Simulation summary

Within r²SCAN+rVV10, monoclinic K$_{2}$Al$_{2}$Sb$_{3}$ (P2$_{1}$/c) is found to have an electron mass (along b) of 0.19 m_e, an electron mass (at 2° from the normal to the bc plane) of 0.93 m_e and an electron mass (at 2° from c) of 7.9 m_e.